DFT results

At the DFT (r2SCAN) level, Y4NiAg (space group #216) shows a volume of 25 Å³ per atom.

At the hybrid DFT (HSE06) level, Cs3RbK4Br8 (space group #166) shows a bandgap calculated with spin–orbit coupling (SOC) of 5.36 eV.

At the DFT (r2SCAN) level, Zr4In2CN (space group #164) shows a Zr 4d orbital occupancy per atom of 2.8, a DOS-weighted average of E − EF over occupied Zr 4d states of -2.66 eV, an In 5s orbital occupancy per atom of 1.2, a DOS-weighted average of E − EF over occupied In 5s states of -5.50 eV, an In 5p orbital occupancy per atom of 2.2 and a DOS-weighted average of E − EF over occupied In 5p states of -2.51 eV.

At the r2SCAN+rVV10 level, BaAuSb (space group #109) shows a Sb 5p orbital occupancy per atom of 4.4 and a DOS-weighted average of E − EF over occupied Sb 5p states of -2.55 eV.